Cd$_2$GeO$_4$ (I4/mmm, #139) was studied in GGA-PBEsol, where its median energy of the optical transitions equals 7.267 eV. AgAlSe$_2$ (P$\bar{4}$m2, #115) ((001)-plane biaxial strain: -1.5%) was studied in GGA-PBEsol, where its median energy of the optical transitions equals 4.880 eV, its energy relative to the unstrained cell equals 2.197 meV/atom and its mean in-plane stress, positive in tension equals -0.921 GPa. Within r²SCAN, Cd$_3$ZnS$_4$ (R$\bar{3}$m, #166) (4 GPa) is found to have a median energy of the optical transitions of 5.223 eV. Within r²SCAN, CuSbS$_2$ (Pnma, #62) (3 GPa) is found to have a median energy of the optical transitions of 3.359 eV. Within r²SCAN, K3Ca2F7 (I4/mmm) is found to have a median energy of the optical transitions of 15.59 eV. Within r²SCAN, AgCuIn$_2$S$_4$ (I$\bar{4}$2m, #121) is found to have a median energy of the optical transitions of 4.563 eV. Within evGW0@PBEsol, CO (Pnma) (at 0.5 GPa) (remark: doubtful: the result may owe much to the strain of another method's geometry) is found to have a median energy of the optical transitions of 17.12 eV. chalcopyrite-type CuPN$_2$ ((001)-plane biaxial strain: +2.4%) was studied in MS0, where its median energy of the optical transitions equals 8.195 eV, its energy relative to the unstrained cell equals 7.487 meV/atom and its mean in-plane stress, positive in tension equals 6.447 GPa. Within r²SCAN, O3-NaScO$_2$ is found to have a median energy of the optical transitions of 8.741 eV. Mg$_2$ZnCdO$_4$ (C2/m, #12) (using the Mg$_2$ZnGeO$_4$ cell parameters) was studied in GGA-PBEsol, where its median energy of the optical transitions equals 8.149 eV. Within GGA-PBEsol, Na$_2$CdBr$_4$ (Cmmm, #65) (ε_[001] = -0.75%, uniaxial) is found to have a median energy of the optical transitions of 7.789 eV, an energy relative to the unstrained cell of 0.221 meV/atom and a uniaxial stress, positive in tension of -0.239 GPa. LiAgAl$_2$Sn$_2$Se$_8$ (Imm2, #44) (ε_[001] = +1.5%, uniaxial) was studied in r²SCAN, where its median energy of the optical transitions equals 4.681 eV, its energy relative to the unstrained cell equals 0.612 meV/atom and its uniaxial stress, positive in tension equals 0.571 GPa.